Ti2AgAl3 (space group Cmmm), biaxially strained by -0.75% in the (010) plane
functional: TM
mean atomic volume: 15.7 Å³/atom

CuAgB2S4 (space group I-4), ε_biax = +2.4% in the (100) plane, all other strains zero
functional: PBEsol+U
E(ε) − E(0): 12.00 meV/atom
average of the two in-plane principal stresses (tension taken as positive): 5.280 GPa

Ga3AlSb3As (space group Cm)
functional: DFT-r2SCAN
mean atomic volume: 27.4 Å³/atom

Si5Ge (space group P3m1)
functional: DFT-r2SCAN
density: 2.871 g cm⁻³
average nearest-neighbor distance ⟨dNN⟩: 2.362 angstrom
Ge–neighbour distance averaged over the 4 closest atoms: 2.387 angstrom

KBaAs (space group F-43m)
functional: mBEEF
mean atomic volume: 39.8 Å³/atom

Ga4N3As (space group P3m1)
functional: DFT-r2SCAN
softest optical mode frequency at q = 0 (negative if unstable): 58.33 cm^-1

Cd4Al3GaAs4O4 (space group P1)
functional: optB86b-vdW
calculated energy gap: 0.28 eV

Hf5Mo (space group Cmmm), in the unit cell of Ta5Mo
functional: DFT-HSE06
calculated energy gap: 0.00 eV

Ti3Sn (space group Pm-3m)
functional: WC
DOS within ~0.2 eV of EF: 1.498 states/eV per atom

LaAuS2 (space group Pnnm)
functional: SevenNet-l3i5 (machine-learned potential)
remark: without LO-TO splitting
highest Γ-point phonon frequency: 336 cm^-1

GeSn3Te3Se (space group Amm2)
functional: DFT-PBEsol
formation enthalpy: -0.26 eV/atom

Na6OS2 (space group P-3m1)
functional: SCAN+rVV10
formation enthalpy: -1.29 eV/atom